First-principles data

Within HSE06, triclinic In2CuAgSeSTe2 (P1, no. 1) is found to have a formation energy of -0.48 eV atom⁻¹.
tetragonal potassium tetrafluoroaurate(III) (KAuF4) (I4/mcm, no. 140) was studied in HSE06, where its formation energy equals -1.85 eV atom⁻¹.
Zr2Sn2PtS10 (P-3m1) was studied in HSE06 (remark: doubtful: it includes the strain energy of another functional's geometry), where its formation energy equals -0.95 eV atom⁻¹.
Within SCAN, tetragonal Zn2PtBaSi (I4mm, no. 107) (remark: doubtful: it includes the strain energy of another functional's geometry) is found to have a formation energy of -0.54 eV atom⁻¹.
Within MACE-MPA-0 (machine-learned potential), Sc2O (I41/amd) is found to have a formation energy of -2.06 eV atom⁻¹.
Within GGA-PBEsol, cubic RhMnTiGe (F-43m, no. 216) is found to have a formation energy of -0.62 eV atom⁻¹.
In2GaSb3 (P3m1) was studied in LDA, where its formation energy equals -0.09 eV atom⁻¹.
Within AM05, orthorhombic Au5Mo (Cmmm, no. 65) (remark: not the ground state; doubtful: it includes the strain energy of another functional's geometry) is found to have a formation energy of 0.28 eV atom⁻¹.
pyrite-type magnesium ditelluride (Pa-3, no. 205) was studied in rMS-RPBEl, where its formation energy equals -0.63 eV atom⁻¹.
Within r²SCAN, trigonal MoTlLiF6 (P312, no. 149) is found to have a formation energy of -2.65 eV atom⁻¹.
Within vdW-DF3-opt1, cubic ZnCuTiMg (F-43m, no. 216) is found to have a formation energy of -0.13 eV atom⁻¹.
trigonal ordered Ba0.5Sr0.5CuP (P-3m1, no. 164) was studied in GGA-PBEsol, where its formation energy equals -0.82 eV atom⁻¹.